crystal  system  functional  remark  La doping energy relative to hexagonal La₂O₃ and HF as reactants and monoclinic HfO₂ and H₂O as products [eV per La]  magnitude of the doping-induced change in the vacuum-level step [eV]
slab model of the orthorhombic Pca21 HfO₂ (100) surface (free-standing, 6 cation layers)  polar axis c, 1×2 cell, bare, doped with 1 La for Hf and 1 F for O per 51 Å² cell, dopants in the middle layers  PBEsol on r2SCAN+rVV10 geometries  not checked against measurements  -0.084  0.11